Calculated properties

α-AlF$_3$(01$\bar{1}$2) at the hexacoordinated surface site, reaction Al* + F* + iPrOH(g) → Al(OiPr)* + HF(g) at a top Al atom (originally bonded to 6 F), simulation cell with a 1.92 nm² cross-section parallel to the surface / rev-vdW-DF2//r2SCAN+rVV10 (remark: not checked against measurements) / energy change on ligand uptake -0.03 eV
fluorinated monoclinic HfO2(-111), with 18.3 F per nm², reaction Hf(OiPr)3* + F* + iPrOH(g) → Hf(OiPr)4* + HF(g) at a top Hf atom (originally bonded to 6 F; already out on the surface, 6.3 Å from its lattice site), in a rebuilt form of the surface, 1.31 nm² cell / ωB97M-V//r2SCAN+rVV10 (remark: not checked against measurements; includes a rearrangement of the surface; the surface has many rebuilt forms, and lower ones may exist; the surface is metastable, as it has a lower form) / energy change on ligand uptake -0.08 eV
($\bar{1}$11) HfF$_4$, reaction Hf(OCH3)2* + F* + CH3OH(g) → Hf(OCH3)3* + HF(g) at a top Hf atom (originally bonded to 6 F), simulation cell with a 1.78 nm² cross-section parallel to the surface / rev-vdW-DF2//r2SCAN+rVV10 (remark: not checked against measurements; a state may be metastable) / energy change on ligand uptake 0.26 eV